Calculated properties

In the lab, AgGaTe2 (I-42d) shows a band gap of 1.32 eV (chalcopyrite, 300 K). chalcopyrite silver gallium telluride was studied in DD-r²SCANH with spin-orbit coupling, where its theoretical electronic band gap equals 1.04 eV.

Within r2SCAN meta-GGA, Zn3Ti3N in Fd-3m, #227 is found to have an E_f of -0.81 eV atom⁻¹.